FeMnO8Ti3 (Cm)
functional: SOGGA
remark: not the ground state; doubtful: it includes the strain energy of another functional's geometry
mixing energy relative to Fe2Ti3O8 and Mn2Ti3O8 in the C2/m structure: 18.17 meV/atom